{"formula": "AlNiAs", "sg": "No. 216", "xc": "LDA (VWN)", "density of states within about 0.2 eV of the Fermi level [states/eV per atom]": 0.242, "mean Fermi velocity [10⁵ m/s]": 6.052}
{"formula": "Au₅Cr", "sg": "No. 123", "xc": "PBEsol+SOC", "remark": "not the ground state", "density of states within about 0.2 eV of the Fermi level [states/eV per atom]": 0.655, "largest spin moment on one atom [μB]": 3.313, "largest orbital moment on one atom, in size [μB]": 0.012}
{"formula": "Hf3NbCN3", "sg": "Pmm2", "xc": "r2SCAN-L", "remark": "doubtful: the k-mesh, or the interpolation on it, may be too coarse", "density of states within about 0.2 eV of the Fermi level [states/eV per atom]": 0.298}
{"formula": "TiNbCuAl5", "sg": "P4/mmm", "xc": "r²SCAN", "density of states within about 0.2 eV of the Fermi level [states/eV per atom]": 0.685}